alpha-Na2IrO3 by r2SCAN (remark: the magnetic order is undecided) → magnetic moment per atom 0.00 μB/atom
NiFe2O4 (P4122) by r2SCAN → magnetic moment per atom 0.29 μB/atom [experiment: NiFe2O4 (spinel, Fd-3m): saturation moment per atom = 0.329 μB (low temperature)]
EuNi2B2C (I4/mmm) by PBE → magnetic moment per atom 0.00 μB/atom
Co3ZnGe2 (#191) by r2SCAN → magnetic moment per atom 0.00 μB/atom
LiAlSn (#186) by PBE → magnetic moment per atom 0.00 μB/atom
Pt2Ga (#62) by PBE → magnetic moment per atom 0.00 μB/atom
MnWO4 (P2/c) by HSE06 → magnetic moment per atom 0.00 μB/atom
Fe2VO5 (#91) by r2SCAN+U → magnetic moment per atom 0.00 μB/atom